Calculated properties

When hexagonal ruthenium metal [No. 194] (relaxed [0001] tensile loading at a fixed hydrostatic pressure of −2 GPa, stress and strain measured from equilibrium at that pressure) is calculated with GGA-PBEsol (remark: past the first instability in r2SCAN), the true stress at 7.5% tensile strain is 36.1 GPa, the true stress at 10% tensile strain is 44.1 GPa, the true stress at 12.5% tensile strain is 49.9 GPa, the true stress at 15% tensile strain is 52.8 GPa, the true stress at 17.5% tensile strain is 53.4 GPa and the true stress at 20% tensile strain is 52.9 GPa.
When a free-standing (001) film of 4 cation layers cut from monoclinic (P21/c) Hf0.5Zr0.5O2 (Hf and Zr in alternate planes, bare) is calculated with r2SCAN+rVV10 (remark: not checked against measurements), the tensile surface stress along the 5.11 Å in-plane lattice vector (compression negative) is 2.86 N/m, the surface stress f⊥ (perpendicular to the 5.11 Å cell edge, positive for tension) is 4.16 N/m and the abs. shear surface stress (along the 5.11 Å cell axis) is 5.53 N/m.
We ran r2SCAN+rVV10 on a single Al adatom at a B-type step on Al(111) with 50% Si in the edge row, at every other site (remark: the added element's arrangement is assumed) and found that its dNN(Si) at the step foot is 2.62 Å and its magnitude of the Hirshfeld spin moment at the step's foot is 0.00 μB.
When the reaction Co(acac)* + Hacac(g) → Co(acac)2* + H* (on O) at a top Co atom (originally bonded to 5 O) on CoO(100) at zero adsorbate coverage (surface area of 1.42 nm² per cell) is calculated with rev-vdW-DF2//r2SCAN+rVV10 (remark: not checked against measurements; its electronic state is in doubt), the reaction energy of the ligand's uptake is -1.45 eV.
When an O atom (bonded to 2 In, 1 Ga and 1 Zn; to 2 In and 1 Zn without the defect; 3.03 Å from the defect) at interstitial H (charge -1; as a hydroxyl; nearest metals Zn at 2.4 Å, In at 2.7 Å, Ga at 3.0 Å, Zn at 3.4 Å and Zn at 4.0 Å) in InGaZnO4 (amorphous, low density, 4.75 g/cm³) is calculated with LAK on r2SCAN geometries (remark: such values missed their lab check; a learned potential made the glass; metals trap two of the electrons, and in HSE06 such forms are almost never as stable as charge +1; includes a lasting rearrangement of the glass), the ¹⁷O quadrupole coupling C_Q (eQV_zz/h) is 3.34 MHz.
We ran HISS on an N vacancy in the near-interface region of Si3N4 on polar-face GaN (5.1 Å inside the a-Si3N4 layer, measured from interface 1 with the Ga-face (0001) of GaN, site bonded to 3 Si atoms) (remark: one site in one model; includes a wider rearrangement of the stack; the same calculation in HSE06 missed its lab check) and found that its effective Hubbard correlation energy U of the defect at charge 0 is 0.60 eV.
When SF6 on clean α-Al2O3(0001) (associative (non-dissociative) adsorption at 0.73 nm⁻²) is calculated with ωB97M-V//r2SCAN+rVV10 (remark: not checked against measurements), the binding energy to the surface (negative if bound) is -0.44 eV.
We ran HSE on an interstitial atom of O sitting inside the free-standing BiOCl monolayer (remark: the same atoms are lower as another defect; not checked against measurements) and found that its formation energy of the neutral defect relative to gas-phase O2 is 2.27 eV.
We ran HSE on near-interfacial O_i defect in an a-HfO2/a-SiO2 stack (0.7 Å into the amorphous SiO2 from interface 2, bonded to 1 Hf + 1 Si at charge 0, bonded to 2 Hf + 1 Si at charge -2, Fermi level at the VBM of amorphous HfO2, against O2 molecules) (remark: one site in one model; the defect moves or rebonds away from this site; not checked against measurements) and found that its defect formation energy E_f for q = 0 is 0.53 eV.
We ran r2SCAN+rVV10 on polar orthorhombic (Pca21) Hf0.5Zr0.5O2 with Al on 6.25% of the cation sites and compensating vacancies on 1.56% of the O sites ((111) film at +2% biaxial strain, one quasi-random Hf15Zr15Al2O63 cell, uniform polarization reversal through the tetragonal structure) (remark: the tetragonal structure is distorted) and found that its VTS per cation is 33.78 Å³ and its theoretical energy band gap (at the transition state) is 4.16 eV.
We ran r2SCAN+rVV10 on a top Ca atom (originally bonded to 7 F) carrying 1 Br (the surface has 1 F fewer) on CaF2 (111) (surface area of 1.52 nm² per cell) and found that its Bader charge q of the calcium atom is 1.68 e, its Δz of the Ca atom (positive outward) is 0.01 Å, its smallest bond length linking the calcium atom to the surface is 2.30 Å and its number of surface atoms still bonded to the Ca atom is 6.
When one Ca atom on free-standing monolayer 1H-MoS2 with two neighbouring S vacancies in the upper face is calculated with r2SCAN+rVV10 (remark: this method missed its lab check; a site away from the opening is lower), the E_ads at the most favorable site, referenced to the isolated atom, positive for binding is 4.23 eV, the energy relative to bulk Ca at its deepest site is -1.99 eV and the ΔE at the most stable site, relative to an adatom on the defect-free sheet is -2.47 eV.
When the reaction GeH2* → Ge* + H2(g) (elimination from an adsorbed fragment; the group's H leaves with one of its own H atoms) bridging the two atoms of one dimer (Ge and Ge) on H-terminated Si(001)-(2×1) with one monolayer of Ge on top, bare only at the reaction site (A = 2.36 nm² per surface cell) is calculated with r2SCAN+rVV10, the zero-point energy correction to the reaction energy to the separated products is -0.13 eV.
We ran optB88-vdW//rev-vdW-DF2 on the dissociation of adsorbed CH2C(O)CHCCH into adsorbed CH2CCHCCH and O on Mo(110) (remark: not checked against measurements) and found that its surface reaction energy ΔE, each adsorbate in its own cell is -1.29 eV.
When Mo in place of one Si atom in the top plane of the Si-terminated MnP-type RhSi(011) surface (shortest axis b, longest axis c) is calculated with RPBE on rescaled rev-vdW-DF2 geometries (remark: the same calculation in rev-vdW-DF2 missed its lab check on pure metals; magnetic, but relaxed without spin), the ΔE_sub (Mo from Mo(s), Si to Si(s)) is 3.23 eV.
We ran RPBE//r2SCAN+rVV10 on the reaction OH* + aniline → NHPh* + H2O (surface group's replacement) on hydroxylated Y2O3 (bixbyite) (111), 3.1 bridging OH/nm^2 (A = 1.94 nm² per surface cell) (remark: not checked against measurements) and found that its E_ads before reaction (negative = bound) is 0.04 eV and its ΔE_rxn from the separated reactants to the separated products, at the most favourable site found is 1.21 eV.